First-principles data

[r2SCAN+rVV10] amorphous HfO2 with 6.7 F per nm², top Hf atom (originally bonded to 5 F and 1 O) carrying 1 py (py = pyridine), 1.19 nm² cell (remark: a state may be metastable; one patch of a glass that a learned potential made; the surface is metastable, as it has a lower form): Bader charge of the Hf atom = 2.80 e, total Bader charge of the ligands = 0.13 e, outward displacement of the Hf atom = -0.39 Å, length of the Hf atom's shortest bond to the surface = 2.01 Å, number of the Hf atom's remaining bonds to the surface = 7
[rev-vdW-DF2] bare W(110), ordered monolayer of the carboxylic acid C3H6O2 (R-COOH → RCOO* + ½ H2, R = ethyl), 4.72 molecules per nm², 1 per cell: mean number of bonds to the surface = 2 per molecule, mean bond length from the molecule's O to the surface's W = 2.10 Å
[r2SCAN+rVV10] SrTiO3 (perovskite, 8 f.u. cell, 4 Ca in place of Sr), one quasi-random cell, (110) film clamped to the lattice of SrRuO3, space group P1, pseudocubic axes a ≤ b (remark: this method missed its lab check; the perovskite cell's tilts and polarity may come from its cation order; functionals give different space groups; for one orientation of the dopants; the cell is polar, so this may be a frozen ferroelectric's response; r2SCAN+rVV10 missed a lab check of how strain shifts anatase's soft mode; omits the quantum motion that keeps real SrTiO3 non-polar): soft-mode frequency along a = 41 cm-1, soft-mode frequency along b = 129 cm-1, soft-mode frequency along c = 41 cm-1, soft-mode share of the ionic permittivity along a = 0.13, soft-mode share of the ionic permittivity along b = 0.13, soft-mode share of the ionic permittivity along c = 0.92
[transition-state theory on optB88-vdW//r2SCAN+rVV10] non-crystalline SiO2 with 4.1 surface OH groups per square nanometer, reaction O-[C5H13O2Si]* + HfCp(NMe2)3 → O-Hf(C5H5)(NMe2)2* + [C5H13O2Si]NMe2 (HfCp(NMe2)3 = (cyclopentadienyl)tris(dimethylamido)hafnium) at a full inhibitor layer of trimethoxy(propyl)silane (bound by Si(nPr)(OMe)3 + H* → SiC5H13O2* + CH4O; 2.8 per nm²), 1.45 nm² periodic slab, gas held at 10 Pa (remark: not checked against measurements; from a constrained structure, not a true saddle; one patch of a glass that a learned potential made; the final products' energy is unknown; the slab has a lower form; with estimated vibrations): log10 of the net rate per site in s⁻¹, ignoring competing reactions (150 °C) = -48.8, log10 of the net rate per site in s⁻¹, ignoring competing reactions (250 °C) = -40.4, log10 of the net rate per site in s⁻¹, ignoring competing reactions (350 °C) = -34.7
[r2SCAN+rVV10] fluorinated rutile GeO2(110), with 5.6 terminal F and 5.6 bridging F per nm², etch step *GeF + *O + HF(g) + H2O(g) → *GeF-F + *O-H + H2O(g) (HF splitting its H-F bond over GeF and O, with H2O as the proton's relay), 1.07 nm² cell (remark: not checked against measurements; sensitive to the slab's thickness): co-adsorption energy of both molecules before reaction (negative if bound) = -0.95 eV
[DFT (r2SCAN)] orthorhombic Sn3Ti2 (Cmce, #64), relaxed using the r2SCAN functional, a the shortest axis and b the longest: mean Fermi velocity = 3.48 ×10⁵ m/s
[rev-vdW-DF2//r2SCAN+rVV10] ZrF4(100) in the β phase, reaction Zr* + 4 F* + 2 H2(g) → Zr vacancy + ZrH2F2(g) + 2 HF(g) at a top Zr atom (originally bonded to 6 F), surface area of 1.54 nm² per cell (remark: r2SCAN+rVV10 missed its lab check on which materials etch): overall reaction energy per atom removed = 7.11 eV
[transition-state theory on HSE06-D3(BJ)//r2SCAN+rVV10 with a ωB97M-V cluster correction] 2×1-reconstructed Si(001), otherwise H-terminated, reaction SiHCl3(g) → SiHCl2* + Cl* (dissociative adsorption; SiHCl2 goes to the As atom and Cl to the Si atom) at the two atoms of one dimer (bare Si and bare As), A = 2.36 nm² per surface cell (remark: r2SCAN+rVV10 missed its lab check on barriers): log10 of the rate of crossing the barrier in s⁻¹ (from the gas at 1 Torr, per free site, 400 °C) = -3.5, log10 of the rate of crossing the barrier in s⁻¹ (from the gas at 1 Torr, per free site, 600 °C) = -2.3, log10 of the rate of crossing the barrier in s⁻¹ (from the gas at 1 Torr, per free site, 800 °C) = -1.5, log10 of the rate of crossing the barrier in s⁻¹ (from the gas at 1 Torr, per free site, 1000 °C) = -0.9, log10 of the rate constant of crossing the barrier in s⁻¹ (from the adsorbed state, 400 °C) = 4.5, log10 of the rate constant of crossing the barrier in s⁻¹ (from the adsorbed state, 600 °C) = 6.2
[HSE06 on r2SCAN+rVV10 geometries] a 4-layer stack of MoSe2 in AbA BaB AbA BaB stacking, sites lettered from the bottom, anions in capitals (remark: not checked against measurements): valence band maximum relative to the vacuum above (at Γ) = -5.454 eV, share of the valence band maximum on layer 1 from the bottom = 10 %, share of the valence band maximum on layer 2 from the bottom = 40 %, share of the valence band maximum on layer 3 from the bottom = 40 %, share of the valence band maximum on layer 4 from the bottom = 10 %, conduction band minimum relative to the vacuum above (at 0.56 of the way from Γ to K) = -3.922 eV
[DFT-PBEsol] RuAl (CsCl prototype), Σ5 (310)[001] symmetric tilt GB, Ta on Ru site, areal solute density 1/0.84 nm⁻² (remark: not checked against measurements): segregation energy from a substitutional site in bulk RuAl (negative if bound) (most stable site) = -1.44 eV
[rev-vdW-DF2//PBE0-D3(BJ)] gas-phase reaction Ir(C2H4)2Cp → Ir(C2H4)2 + Cp (remark: not checked against measurements): reaction enthalpy at 298 K = 343.7 kJ/mol
[rev-vdW-DF2] reaction RhCp(CO)2* → RhCp(CO)* + CO* on Rh(111) precovered with 10.2 O per nm², in-plane cell area 1.57 nm² (remark: this method missed its lab check on clean surfaces' barriers): activation barrier from the adsorbed reactant = 0.28 eV, energy of the transition state relative to the gas-phase reactant = -2.01 eV, energy of the transition state less that on the clean surface, both relative to the gas = 1.11 eV
[DFT (r2SCAN)] polar Pca2₁ ZrO2 containing Cd on 6.25% of cation sites together with compensating O-site vacancies on 3.12% of O sites, cell and ions relaxed to zero stress, single Zr30Cd2O62 SQS cell, single-domain state, 1 along the long axis, 3 along P measured from the fluorite phase (remark: not checked against measurements): piezoelectric constant d33 = -1.0 pm/V, piezoelectric constant d31 = -2.4 pm/V, piezoelectric constant d32 = -3.5 pm/V, piezoelectric constant d15 = -2.6 pm/V, piezoelectric constant d24 = 8.1 pm/V, piezoelectric constant d33,f of a clamped film (along c) = -2.91 pm/V
[r2SCAN+rVV10] SiHCl3 adsorbed at the bare (-111) face of monoclinic ZrO2, adsorbed without dissociation, 0.75/nm² (remark: not checked against measurements; at best metastable, as a reacted form is lower in r2SCAN+rVV10): adsorption energy (negative if bound) = -1.54 eV
[HSE06 ΔSCF on r2SCAN geometries] amorphous In-Ga-Zn-O (In:Ga:Zn = 2:1:1), random atom, pristine (remark: not checked against measurements; a learned potential made the glass): core-level O 1s binding-energy shift (relative to its element's mean in the defect-free film, mean over 56 sites) = -0.03 eV, core-level O 1s binding-energy shift (relative to its element's mean in the defect-free film, lowest of 56 sites) = -0.75 eV, core-level O 1s binding-energy shift (relative to its element's mean in the defect-free film, highest of 56 sites) = 0.58 eV, scatter (1σ) of the core-level O 1s binding-energy shift (over 56 sites) = 0.34 eV, core-level O 1s binding-energy shift (relative to its element's mean in the defect-free film, mean over the 7 sites where it's bonded to 2 In and 1 Ga) = -0.18 eV, core-level O 1s binding-energy shift (relative to its element's mean in the defect-free film, mean over the 8 sites where it's bonded to 2 In, 1 Ga and 1 Zn) = 0.06 eV
[HSE06-D3(BJ)//r2SCAN+rVV10 with a CCSD(T) cluster correction] F/Si(100)-(2×1) with F-Si-Si-F dimers, etch step (*O)2(*SiF)SiF + HF(g) → (*O)2SiF2 + *SiHF (HF breaking the Si-Si dimer bond; O inserted in two of its back bonds), simulation cell of 1.18 nm² (remark: not checked against measurements): adsorption energy before reaction (negative if bound) = -0.23 eV, reaction energy (from the separated reactants to the product) = -2.08 eV